{"compound": "clean Al(111) surface", "system": "surface Al atom (bonded to 7 Al, and to N of the adsorbate; level with the adsorbate-free surface's top heavy atom) beside the adsorbed product of the step N2H4 → NHNH2* + H* (N2H4 dissociates at a bond to H), coverage 0.91 per nm²", "method": "r2SCAN+rVV10", "remark": "the product may have lower forms", "shortest Al–Al bond length [Å]": 2.68, "Al-Al bond length (max) [Å]": 2.92, "surface–adsorbate Al–N bond length [Å]": 2.05}